formula & space group & method & remark & result \\
\hline
ZrPdP & Pnma & r2SCAN & - & resistivity times mean free path along worst axis 32.1 ×10⁻¹⁶ Ω m² \\
La$_{6}$Ir$_{3}$Ag & P2$_{1}$/m & r2SCAN & - & field gradient Vzz (Ag) -4.23 ×10²¹ V/m²; field gradient's asymmetry (Ag) 0.67 \\
Sr$_{2}$Ni$_{4}$InSn$_{3}$ & P-4m2 & r2SCAN & - & mean Bader charge (Sr) 1.38 e; mean Bader charge (Ni) -0.56 e; mean Bader charge (In) 0.06 e; mean Bader charge (Sn) -0.20 e \\
Cd$_{3}$PCl$_{3}$ & Pnma & r2SCAN+rVV10 & - & hole mass (along a) 2.2 m_e; hole mass (along b) 3.0 m_e; hole mass (along c) 3.4 m_e \\
cubic double perovskite barium magnesium tungstate & - & r2SCAN & - & field gradient Vzz (Ba) 0.00 ×10²¹ V/m²; field gradient Vzz (Mg) 0.00 ×10²¹ V/m²; field gradient Vzz (W) 0.00 ×10²¹ V/m²; field gradient Vzz (O) 1.52 ×10²¹ V/m²; field gradient's asymmetry (O) 0.00; quadrupole coupling size (O) 0.943 MHz \\
CmBS$_{3}$ & Pna2$_{1}$ & r2SCAN & - & nearest neighbours (B–S) 1.80 Å; nearest neighbours (Cm–S) 2.87 Å \\
Ba$_{7}$Sb$_{3}$O$_{2}$ & I4/mmm & r2SCAN+rVV10 & - & interband ε2 (0.5 eV) 12; interband ε2 (0.75 eV) 5.2; interband ε2 (1 eV) 1.9; interband ε2 (1.25 eV) 0.85; interband ε2 (1.5 eV) 0.72; interband ε2 (2 eV) 3.7 \\
Sc2InGe & P21/m & r2SCAN & - & resistivity times mean free path along worst axis 35.1 ×10⁻¹⁶ Ω m² \\
HgZnO2 & I-42d & r2SCAN & - & colour CIELAB (L*) 47; colour CIELAB (a*) 1; colour CIELAB (b*) 1; colour CIELAB (C*) 1 \\
Mn$_{2}$WO$_{5}$ & C2/c & r2SCAN+U & - & nearest neighbours (W–O) 1.89 Å; nearest neighbours (Mn–O) 2.03 Å \\
Mg$_{3}$Pd$_{2}$Ga & P4/mmm & r2SCAN & - & volume 16.5 Å³ per atom \\
Cs$_{2}$Rb$_{3}$KF$_{6}$ & C2/m & r2SCAN & - & electron mass (at 15° from the normal to the ab plane) 0.48 m_e; electron mass (across that direction) 0.47 m_e \\
TlHCl$_{2}$ & I4/mcm & r2SCAN+rVV10 & - & mean electron effective mass 0.37 electron masses \\
Ba$_{2}$CrO$_{4}$ & P2$_{1}$/c & r2SCAN+U & - & elastic constant (C11) 90.4 GPa; elastic constant (C12) 44.1 GPa; elastic constant (C13) 47.3 GPa; elastic constant (C22) 157 GPa; elastic constant (C23) 48.1 GPa; elastic constant (C33) 104 GPa \\
Li3Sc2USe6 & C2/m & r2SCAN & - & field gradient Vzz (Sc) -0.172 ×10²¹ V/m²; field gradient's asymmetry (Sc) 0.61; quadrupole coupling size (Sc) 0.915 MHz; highest NQR line (Sc) 0.188 MHz \\
Li$_{3}$Pa$_{3}$Se$_{8}$ & R-3m & HSE06 & - & sizes of the largest moments within atomic spheres (Pa) 0.85 μB \\
MgRh$_{3}$Si$_{7}$ & R-3c & r2SCAN & - & interband ε2 (0.5 eV) 31; interband ε2 (0.75 eV) 9.0; interband ε2 (1 eV) 11; interband ε2 (1.25 eV) 16; interband ε2 (1.5 eV) 23; interband ε2 (2 eV) 19 \\
TiMo2AlC2 & P63/mmc & r2SCAN & metallic, and in good metals electrons carry most of the heat & electronic thermal conductivity by Wiedemann Franz at 300 K 14 W/(m K); bulk over shear modulus 1.67; longitudinal sound speed 7.93 km/s; transverse sound speed 4.57 km/s; mean sound speed 5.08 km/s; Debye temperature 659 K; minimum lattice thermal conductivity 1.8 W/(m K) \\
C$_{6}$H$_{9}$KO$_{8}$ & P2$_{1}$ & r2SCAN+rVV10 & - & hole mass (at 2° from [101]) 6.0 m_e; hole mass (along b) 8.7 m_e; hole mass (at 29° from [10−1]) 24 m_e \\
Co5Ni & Cmmm & r2SCAN & - & plasma frequency 7.07 eV; rms Fermi velocity 5.01 ×10⁵ m/s; resistivity times mean free path 6.84 ×10⁻¹⁶ Ω m²; lowest plasma frequency 7.04 eV; highest plasma frequency 7.10 eV; resistivity times mean free path along best axis 6.38 ×10⁻¹⁶ Ω m² \\
BaMnSn$_{2}$Br$_{8}$ & P-1 & r2SCAN+U+rVV10 & - & mean electron effective mass 1.20 electron masses \\
Mn$_{6}$AlGe & P4/mmm & r2SCAN & - & electrons per atom (filled shells, Ge 4p) 3.4; band centre from the Fermi level (filled shells, Ge 4p) -3.98 eV \\
CsBeP & P4/nmm & r2SCAN+rVV10 & - & resistivity times mean free path along worst axis 158 ×10⁻¹⁶ Ω m² \\
CaMgTi$_{2}$O$_{6}$ & C2/c & r2SCAN & - & quadrupole coupling size (Mg) 11.4 MHz; highest NQR line (Mg) 3.41 MHz; field gradient Vzz (Ti) -2.36 ×10²¹ V/m²; field gradient's asymmetry (Ti) 0.37; quadrupole coupling size (Ti) 14.1 MHz; highest NQR line (Ti) 2.98 MHz \\